{"compound": "BaMnF₅", "space_group": "P2₁2₁2₁", "method": "r²SCAN+U and HSE06", "largest shear thickness coupling k2 [%]": 0.3, "largest clamped film e31f [C/m²]": 0.12, "largest harvesting figure [GPa]": 0.2}
{"compound": "Hg3Se2Cl2", "space_group": "I213", "method": "r²SCAN+rVV10 and r²SCAN", "largest shear thickness coupling k2 [%]": 3.5, "largest clamped film e31f [C/m²]": 0.25, "largest harvesting figure [GPa]": 0.51}